Simulation summary

Compound, Symmetry, Case, Theory, Total magnetic moment per atom [μ_B/atom]
Co4NiGe, P-6m2, at 2.5 GPa, DFT (r2SCAN), 1.15
orthorhombic CaAlMn₂Bi₄, "Pmm2, No. 25", constrained to the CaMgMn₂Bi₄ lattice, DFT (LDA), 0.00